r2SCAN+rVV10 gives single Al atom on unsupported 1H-phase MoSe₂ monolayer with a pore left by removing one Mo and its full shell of six Se (where the atom settles on the sheet) (remark: this method missed its lab check) a perpendicular distance from the mid-plane of the sheet of 0.00 Å.
RPBE on r2SCAN geometries gives Ru solute in Ti₅Si₃ (P6₃/mcm, No. 193) (element-rich limits at μi = μi(pure element) or where a vacancy formation energy reaches zero, other compounds neglected) (remark: not checked against measurements) an activation energy for interstitial diffusion at equilibrium under Ti-rich conditions, referenced to the most stable site of 1.81 eV and an activation energy for interstitial diffusion at equilibrium under Si-rich conditions, referenced to the most stable site of 2.70 eV.
r2SCAN + spin-orbit coupling + Boltzmann transport with a constant mean free path gives LuAu₃ (Pmmn, No. 59) (structure optimized with r2SCAN, axes chosen so that b > c > a) (remark: the same calculation in r2SCAN missed its lab check; the mean Hall coefficient's sign depends on the scattering that is assumed) a 295 K ordinary Hall coeff. (low field, B along a, − for electrons, + for holes) of -1.09 ×10⁻¹⁰ m³/C, an ordinary RH at 295 K (H ∥ b, low-field limit, negative if electron-like) of 0.281 ×10⁻¹⁰ m³/C, a low-field ordinary RH (295 K, H ∥ c) of 2.25 ×10⁻¹⁰ m³/C and a direction-averaged ordinary low-field Hall coefficient RH at 295 K (negative for electrons) of 0.479 ×10⁻¹⁰ m³/C.
ωB97M-V//ωB97X-D3(BJ) predicts that the gas-phase ion-pair formation e⁻ + Sn(nBu)Cl2 → SnCl2⁻ + nBu⁺ (rearranged) + e⁻ (remark: not checked against measurements) has an Eth (thermochemical, 0 K) of 6.26 eV.